LDA predicts that the (001) surface of SrNiO2 [Cmcm] (3.7 Å film) has a magnetic moment per atom of 0.25 μ_B/atom.
revPBE predicts that a free-standing 2D crystal of CrWMo₂As₄I₄ has a magnetic moment per atom of 0.06 μ_B/atom.
r2SCAN predicts that hexagonal iron rhodium silicide FeRhSi [P6̄2m, no. 189] has a magnetic moment per atom of 0.98 μ_B/atom.
PBEsol predicts that the (110) surface of FeCoNi2B2 [Fmm2] (5.4 Å film) has a magnetic moment per atom of 0.59 μ_B/atom.
LDA predicts that a free-standing 2D crystal of rhombohedral chromium cobalt oxide CrCo₃O₈ [R3̄m, no. 166] (1L) has a magnetic moment per atom of 0.22 μ_B/atom.
PBE gives a (001)-oriented slab of strontium manganese oxide Sr₂MnO₄ (ca. 12 Å thick, outermost strontium exchanged for barium) a magnetic moment per atom of 0.43 μ_B/atom.
LDA gives tetragonal strontium zirconium ruthenium oxide Sr₂ZrRuO₆ [I4/m, no. 87] a magnetic moment per atom of 0.20 μ_B/atom.
LDA gives the (112̄0) hexagonal intermetallic FeCo₂ surface [P6̄m2, no. 187] (t_film = 6.1 Å) a magnetic moment per atom of 1.98 μ_B/atom.
PW91 gives the (11-20) surface of Mn2SbBi [P-6m2] (4.2 Å film) a magnetic moment per atom of 1.63 μ_B/atom.
PBEsol gives the (001) cubic Fe surface [Fm3̄m, no. 225] (t_film = 3.6 Å) a magnetic moment per atom of 2.64 μ_B/atom.
r2SCAN predicts that the (110) B2 CoFe surface (t_film = 10.0 Å) has a magnetic moment per atom of 2.36 μ_B/atom.
LDA gives the (110) tetragonal intermetallic Fe₃MnPtNi surface [P4mm, no. 99] (t_film = 5.4 Å) a magnetic moment per atom of 2.15 μ_B/atom.
PBEsol gives rhombohedral cadmium manganese telluride Cd₂Mn₃Te₅ [R3m, no. 160] (remark: not the ground state) a magnetic moment per atom of 1.50 μ_B/atom.
vdW-DF-cx gives L10 NiPt [P4/mmm] a magnetic moment per atom of 0.52 μ_B/atom. In experiments on NiPt (disordered, Fm-3m), the saturation moment per atom is 0.25 μB (disordered, vibrating sample magnetometer).
RPBE predicts that the (110) surface of BaMnAu2 [P4/mmm] (9.7 Å film) has a magnetic moment per atom of 1.14 μ_B/atom.
PBE gives the (100) tetragonal intermetallic Co₂NiAl surface [I4/mmm, no. 139] (t_film = 3.6 Å) a magnetic moment per atom of 0.87 μ_B/atom.
PBE gives hexagonal magnesium manganese aluminum arsenide MgMn₆Al₃As₃ [P6̄m2, no. 187] a magnetic moment per atom of 0.96 μ_B/atom.
PBE predicts that the (001) cubic manganese selenide MnSe surface [Fm3̄m, no. 225] (t_film = 5.1 Å) has a magnetic moment per atom of 2.16 μ_B/atom.
WC predicts that the (112̄0) NiAs-type CrTe surface (t_film = 8.3 Å) has a magnetic moment per atom of 2.00 μ_B/atom.
LDA gives the (001) monoclinic intermetallic MnFe₂Ni₃ surface [P2/m, no. 10] (t_film = 12.2 Å) a magnetic moment per atom of 1.55 μ_B/atom.
WC predicts that a (111)-oriented surface of awaruite (Ni₃Fe) (t_film = 6.0 Å) has a magnetic moment per atom of 1.21 μ_B/atom.
PBE predicts that a (101̄0)-oriented slab of titanium sulfide TiS (ca. 8 Å thick, outermost sulfur exchanged for selenium) has a magnetic moment per atom of 0.27 μ_B/atom.
PBEsol predicts that the (112̄0) hexagonal cobalt germanide Co₃Ge₂ surface [P6̄m2, no. 187] (t_film = 7.8 Å) has a magnetic moment per atom of 0.47 μ_B/atom.
PBEsol gives the (010) surface of HfVO4 [Cmmm] (6.6 Å film) a magnetic moment per atom of 0.17 μ_B/atom.